DFT results

## Se [R-3]
r2SCAN+D3(BJ)+SOC results
energy difference ΔE with respect to the P3121 phase: 25.08 meV atom⁻¹

## Te [R-3]
rSCAN results
remark: doubtful: it includes the strain energy of another functional's geometry
energy difference ΔE with respect to the P3121 phase: 24.63 meV atom⁻¹